DFT results

According to scalar-relativistic PBE0, a single gas-phase pair of neutral Ag and Bi atoms (lowest electronic state found, head-on collision, vs. center-of-mass energy) (remark: not checked against measurements) has a minimum approach distance at an energy of 300 eV of 1.025 Å, a minimum approach distance at an energy of 1000 eV of 0.768 Å and a minimum approach distance at an energy of 3000 eV of 0.564 Å. At the ωB97M-V//PBE0-D3(BJ) level, gaseous TaCl (remark: spin-orbit coupling is treated only roughly; a ground state's spin is unsure; the program warned about an electronic state) shows a ground-state spin multiplicity (2S+1) of 3.